First-principles data

We ran r2SCAN+rVV10 on LiSc3S4 (lithium scandium sulfide) (space group R-3m, no. 166) and found that its shear modulus G is 47 GPa and its Young's modulus is 118 GPa.

We ran r2SCAN+rVV10 on Bi2Hg4TaF12 (space group P1) and found that its average volume per atom is 17.8 Å³/atom.